An interstitial zinc atom (Zn_{i}) in diamond (C) (BTE-RTA at 300 K, neutral defect density of 1e20 cm^-3) was studied in PBEsol (partly with r²SCAN force constants) + T-matrix and Boltzmann transport (remark: the same calculation in r2SCAN missed its lab check; from a small supercell, whose images affect the defect strongly), where its phonon frequency (below which 50% of the heat is carried) equals 4.7 THz and its phonon mean free path (below which 50% of the heat is carried) equals 750 nm.
N on O's site in monoclinic ZrO2 in P21/c (threefold O site, charge -1, no free-carrier scattering, 1e20 defects/cm³, 300 K, relaxation-time approximation) was studied in PBEsol (partly with r²SCAN force constants) + T-matrix and Boltzmann transport (remark: the same calculation in r2SCAN missed its lab check on dopants that give free carriers; the defect's scattering is probably a little low; the host's anharmonic force constants fit less well than usual), where its phonon frequency (below which 50% of the heat is carried) equals 2.8 THz and its phonon mean free path (below which 50% of the heat is carried) equals 27 nm.
A silicon-on-nitrogen substitution (Si_{N}) in wurtzite AlN (defect charge -1, conc. 1E20 cm-3, temp. 300 K, relaxation-time approx., w/o free-carrier scattering) was studied in r²SCAN + T-matrix and Boltzmann transport (remark: this method missed its lab check on dopants that give free carriers; the defect's scattering is probably a little low; the change in the bonds probably reaches beyond the atoms calculated), where its phonon frequency (below which 50% of the heat is carried) equals 3.1 THz and its phonon mean free path (below which 50% of the heat is carried) equals 490 nm.
Within r²SCAN + T-matrix and Boltzmann transport, a vacancy on Sn's site in rutile SnO2 in P42/mnm (charge -4, no free-carrier scattering, 1e20 defects/cm³, 300 K, relaxation-time approximation) (remark: this method missed its lab check on dopants that give free carriers; the defect's scattering is probably a little low; the change in the bonds probably reaches beyond the atoms calculated; a lower structure may have been missed; this charge state may not be the stable one) is found to have a phonon frequency (below which 50% of the heat is carried) of 2.2 THz and a phonon mean free path (below which 50% of the heat is carried) of 61 nm.
Interstitial Ta in cubic BAs in F-43m (charge +1, no free-carrier scattering, 1e20 defects/cm³, 300 K, relaxation-time approximation) was studied in r²SCAN + T-matrix and Boltzmann transport (remark: this method missed its lab check on dopants that give free carriers), where its phonon frequency (below which 50% of the heat is carried) equals 1.1 THz and its phonon mean free path (below which 50% of the heat is carried) equals 1300 nm.
A sodium-on-silicon substitution (Na_{Si}) in 4H-CSi (4H phase, silicon k position, q = -3, 1×10²⁶ defects/m³, 300 K, relaxation-time approx., no scattering by free electrons or holes) was studied in r²SCAN + T-matrix and Boltzmann transport (remark: this method missed its lab check on dopants that give free carriers; the defect's scattering is probably a little low), where its phonon frequency (below which 50% of the heat is carried) equals 3.1 THz and its phonon mean free path (below which 50% of the heat is carried) equals 1400 nm.
An interstitial hydrogen atom (H_{i}) in β-N4Si3 (defect charge +1, conc. 1E20 cm-3, temp. 300 K, relaxation-time approx., w/o free-carrier scattering) was studied in HSE06 (partly with r²SCAN force constants) + T-matrix and Boltzmann transport (remark: the same calculation in r2SCAN missed its lab check on dopants that give free carriers; the defect's scattering is probably a little low; this method makes the pure crystal's conductivity far too high), where its phonon frequency (below which 50% of the heat is carried) equals 4.5 THz and its phonon mean free path (below which 50% of the heat is carried) equals 290 nm.
Within r²SCAN + T-matrix and Boltzmann transport, a phosphorus-on-oxygen substitution (P_{O}) in wurtzite BeO (defect charge -1, conc. 1E20 cm-3, temp. 300 K, relaxation-time approx., w/o free-carrier scattering) (remark: this method missed its lab check on dopants that give free carriers; the defect's scattering is probably a little low; the change in the bonds probably reaches beyond the atoms calculated) is found to have a phonon frequency (below which 50% of the heat is carried) of 7.7 THz and a phonon mean free path (below which 50% of the heat is carried) of 57 nm.
Within HSE06 (partly with r²SCAN force constants) + T-matrix and Boltzmann transport, Be on Ga's site in ZnInGaO4 in R3m (ordered model, charge -1, no free-carrier scattering, 1e20 defects/cm³, 300 K, relaxation-time approximation) (remark: the same calculation in r2SCAN missed its lab check on dopants that give free carriers; the defect's scattering is probably a little low; the real, disordered material conducts heat much less well) is found to have a phonon frequency (below which 50% of the heat is carried) of 1.6 THz and a phonon mean free path (below which 50% of the heat is carried) of 230 nm.
Within PBEsol (partly with r²SCAN force constants) + T-matrix and Boltzmann transport, a carbon-on-oxygen substitution (C_{O}) in monoclinic Ga2O3 (threefold (two tetrahedral Ga neighbors) O site, charge +4, C relaxed off the site, like an interstitial beside a vacancy, no free-carrier scattering, 1e20 defects/cm³, 300 K, relaxation-time approximation) (remark: the same calculation in r2SCAN missed its lab check on dopants that give free carriers; the defect's scattering is probably a little low; rough, as an atom is too loosely held to be harmonic) is found to have a phonon frequency (below which 50% of the heat is carried) of 2.0 THz and a phonon mean free path (below which 50% of the heat is carried) of 24 nm.
A germanium-on-magnesium substitution (Ge_{Mg}) in rock-salt MgO (defect charge +2, conc. 1E20 cm-3, temp. 300 K, relaxation-time approx., w/o free-carrier scattering) was studied in PBEsol (partly with r²SCAN force constants) + T-matrix and Boltzmann transport (remark: the same calculation in r2SCAN missed its lab check on dopants that give free carriers; the defect's scattering is probably a little low), where its phonon frequency (below which 50% of the heat is carried) equals 5.9 THz and its phonon mean free path (below which 50% of the heat is carried) equals 28 nm.
A phosphorus-on-aluminum substitution (P_{Al}) in α-Al2O3 in R-3c, #167 (BTE-RTA at 300 K, neutral defect density of 1e20 cm^-3) was studied in HSE06 (partly with r²SCAN force constants) + T-matrix and Boltzmann transport (remark: the same calculation in r2SCAN missed its lab check), where its phonon frequency (below which 50% of the heat is carried) equals 4.1 THz and its phonon mean free path (below which 50% of the heat is carried) equals 58 nm.
A tantalum-on-gallium substitution (Ta_{Ga}) in zinc-blende AsGa (charge state 0, 2 unpaired spins, defect concentration 1e20 cm⁻³, at 300 K in the relaxation time approximation) was studied in PBEsol (partly with r²SCAN force constants) + T-matrix and Boltzmann transport (remark: the same calculation in r2SCAN missed its lab check; leaves out scattering by the defect's spin or reorientation; from a small supercell, whose images affect the defect strongly), where its phonon frequency (below which 50% of the heat is carried) equals 1.3 THz and its phonon mean free path (below which 50% of the heat is carried) equals 150 nm.
Within r²SCAN + T-matrix and Boltzmann transport, interstitial H in zinc-blende InP in F-43m (charge -1, no free-carrier scattering, 1e20 defects/cm³, 300 K, relaxation-time approximation) (remark: this method missed its lab check on dopants that give free carriers; the defect's scattering is probably a little low; rough, as an atom is too loosely held to be harmonic) is found to have a phonon frequency (below which 50% of the heat is carried) of 1.8 THz and a phonon mean free path (below which 50% of the heat is carried) of 140 nm.
A niobium-on-indium substitution (Nb_{In}) in bixbyite In2O3 in Ia-3, #206 (1 × 10²⁰ cm⁻³ defects in the +2 charge state on C2 indium sites, relaxation time approximation at 300 K, excluding phonon scattering by free carriers) was studied in PBEsol (partly with r²SCAN force constants) + T-matrix and Boltzmann transport (remark: the same calculation in r2SCAN missed its lab check on dopants that give free carriers; the defect's scattering is probably a little low), where its phonon frequency (below which 50% of the heat is carried) equals 1.4 THz and its phonon mean free path (below which 50% of the heat is carried) equals 130 nm.
Within HSE06 (partly with r²SCAN force constants) + T-matrix and Boltzmann transport, Er replacing In in zinc-blende indium arsenide (charge state 0, defect concentration 1×10²⁰ cm⁻³, T = 300 K, within the RTA) (remark: the same calculation in r2SCAN missed its lab check) is found to have a phonon frequency (below which 50% of the heat is carried) of 0.95 THz and a phonon mean free path (below which 50% of the heat is carried) of 320 nm.